## Au2Al (Cmc21), (010) surface, 8.9 Å film
HSE06 results
work function φ: 4.65 eV

## Ir4Rh4Ni, (110) slab, ~11 Å thick, indexed on the ordered crystal's axes, outermost Ir replaced by Pd
PBEsol results
work function φ: 5.15 eV

## TaRh3, (111) slab, ca. 11 Å thick, outermost rhodium exchanged for zinc
PBEsol results
work function φ: 4.69 eV

## TaAgS2 (No. 194), (10-10) face, 8.5 Å thick film
PBEsol results
work function φ: 4.33 eV

## ZrGa2Al (I-4m2), (100) surface, 3.9 Å film
r2SCAN results
work function φ: 4.22 eV

## Ag3Zn3In (No. 176), (0001) face, 9.3 Å thick film
r2SCAN results
work function φ: 4.45 eV

## Ru2CoNi3 (No. 156), (11-20) face, 7.8 Å thick film
PBEsol results
work function φ: 4.56 eV

## TiCoP (No. 62), (010) face, 5.3 Å thick film
MS1 results
work function φ: 4.25 eV

## NbCr2 (No. 194), (10-10) face, 8.4 Å thick film
r2SCAN results
work function φ: 4.04 eV

## Sc5Pt4Ga (P4/mmm), (110) surface, 7.0 Å film
r2SCAN results
work function φ: 3.82 eV

## HfNi7As2 (No. 139), (100) face, 7.4 Å thick film
r²SCAN-L results
work function φ: 4.42 eV

## Ca3InGa, (001) slab, film thickness ca. 8 Å, Miller indices {110} referred to the underlying tetragonal lattice
PBEsol results
work function φ: 3.23 eV